Computed values

Compound; Symmetry; Method; Cell volume per atom [A^3/atom]
PrCu16Zn7AlGe7S32; P1; B3LYP; 20.2